Calculated properties

## ZrRu5Si4 [P4/mmm]
MACE-MPA-0 (machine-learned potential) results
lowest optical phonon frequency at Γ (imaginary shown as negative): 51.67 cm-1

## YWN3 [C2/c], at 7.5 GPa
PBEsol results
theoretical VBM–CBM gap: 2.12 eV

## Zr3Ti3C2N4 [Pmm2]
HSE06 results
remark: doubtful: it includes the strain energy of another functional's geometry
formation enthalpy: -1.57 eV atom⁻¹

## NbMoSi2C4 [P3m1], P3m1 order with 40% unlike pairs
r²SCAN results
electronic DOS in a window of about ±0.4 eV centered on the Fermi energy: 0.441 states/eV per atom

## Pt2In [P63/mmc], +1% biaxial strain in the (0001) plane
MACE-MPA-0 (machine-learned potential) results
cell volume per atom: 17.5 Å³/atom

## Ta8Ru3Zn [P4/mmm], on the lattice of Zr8Ru3Zn
BEEF-vdW results
electronic DOS in a window of about ±0.4 eV centered on the Fermi energy: 1.029 states/eV per atom

## CaAsF [Cmcm]
HSE12 results
remark: doubtful: the k-mesh, or the interpolation on it, may be too coarse
electronic DOS in a window of about ±0.2 eV centered on the Fermi energy: 0.117 states/eV per atom

## CaRu2BPb2 [P4/mmm]
r²SCAN results
theoretical VBM–CBM gap: 0.00 eV

## TiCo3Pt5 [Imm2]
EAM (force field) results
bulk elastic modulus: 251 GPa

## Mn4FeRu3Ni4Al4 [P-43m]
r²SCAN results
density: 7.705 g/cm3
mean nearest-neighbour distance: 2.503 Å
lattice parameter a: 5.834 Å
average distance from the Al site to its 14 nearest neighbors: 2.694 Å

## pentacopper silicide [P-62m]
LDA results
cell volume per atom: 11.1 Å³/atom

## RbKAg2Cl6 [P-1], at 4 GPa
r²SCAN results
cell volume per atom: 23.9 Å³/atom

## SnGe11 [C222]
GFN1-xTB (tight binding) results
cell volume per atom: 24.9 Å³/atom

## MgZnHg2Te4 [I-42m]
PBEsol results
theoretical VBM–CBM gap: 0.35 eV

## magnesium diarsenate [P-1]
PBEsol results
median optical transition energy: 9.618 eV

## Lu2Co3NiSi4 [Ibam], Ibam order with 50% unlike pairs
HSE06 results
electronic DOS in a window of about ±0.4 eV centered on the Fermi energy: 0.357 states/eV per atom